DFT results

Q: What does r²SCAN give for a Zn atom (neighbours O at 1.90, 1.95, 2.01 and 2.11 Å; nearest metal Zn at 3.18 Å; 3.47 Å from the defect) at interstitial H (charge +1; as a hydroxyl; nearest metals Ga at 2.5 Å, Zn at 2.5 Å, Zn at 2.8 Å, Ga at 3.0 Å and Zn at 3.3 Å) in a-GaZnO (Ga:Zn = 1:2) (remark: such values missed their lab check; a learned potential made the glass; includes a lasting rearrangement of the glass)?
A: The ⁶⁷Zn quadrupolar coupling constant C_Q is -21.5 MHz and the quadrupole asymmetry parameter η is 0.66.

Task: estimate the r²SCAN result for a Zn atom (bonded to 4 O; 2.37 Å from the defect) at interstitial H (charge -1; as a hydroxyl; nearest metals Zn at 2.4 Å, Zn at 2.5 Å, In at 2.7 Å, In at 3.0 Å and Zn at 3.1 Å) in a-InGaZnO (In:Ga:Zn = 5:1:3) (remark: not checked against measurements; a learned potential made the glass; it may ionize in a larger cell; metals trap two of the electrons, and in HSE06 such forms are almost never as stable as charge +1; without the cell's charged background, about 0.2 eV higher per unit of positive charge; with the core hole its sign may differ).
Answer: Zn 1s binding energy shift in the initial-state approximation, relative to the Zn mean in the pristine film 0.02 eV and initial-state ΔBE(Zn 1s) vs. the same atom without the defect -0.18 eV

Task: estimate the HSE result for As on Ge's site next to a vacancy of Ge in diamond-cubic Ge [Fd-3m] (at the measured lattice, charge -2, spin 1/2, about Cs symmetry, nucleus: Ge with 4 Ge at 2.46 to 2.51 Å, 4.45 Å from the atom with the most spin, mean of 2 alike) (remark: probably depends on the cell's size; sensitive to the k-mesh; the isotropic part lacks core polarization).
Answer: isotropic ⁷³Ge hyperfine constant -6.58 MHz and anisotropic ⁷³Ge hyperfine coupling constant b (A∥ = a + 2b) -0.83 MHz

Task: estimate the r2SCAN on r2SCAN+rVV10 geometries result for the reaction Y-O + HBr → Y-Br + H-O of one molecule with one Y-O bond in vitreous Y2O3 (site: one bond selected for low TS energy, length: 2.2 Å, attacked Y neighbours: 6 O, leaving O neighbours: 4 Y, angles to the bond at O: 92°, 113°, 136°) (remark: the same calculation in r2SCAN+rVV10 missed its lab check on reaction energies; a learned potential made the glass; other bonds change too; the search is unsure in glasses with a metal; the molecule falls apart with no barrier; includes a lasting rearrangement of the glass).
Answer: ΔEr with respect to the isolated gas molecule and the empty glass host (exothermic if < 0) -0.92 eV